Computed values

- SnGeO<sub>2</sub> (No. 129), +3% uniaxial strain along [110]: rev-vdW-DF2 lowest optical phonon at the zone centre (negative if imaginary) -102.2 cm⁻¹